Calculated properties

PBEsol run on ordered K0.5Na1.5TeO3 (P-3, no. 147) (remark: doubtful: the cell and its end members may not have kept one structure) finished: energy of mixing from K2TeO3 and Na2TeO3 in the P-3 structure = 17.93 meV/atom